hexagonal W2TiSe6 (P-6m2) | TM (remark: doubtful: it includes the strain energy of another functional's geometry) | formation enthalpy: -0.73 eV per atom
trigonal Ti2MoS2Se4 (P3m1) | r2SCAN meta-GGA (remark: doubtful: it includes the strain energy of another functional's geometry) | formation enthalpy: -1.05 eV per atom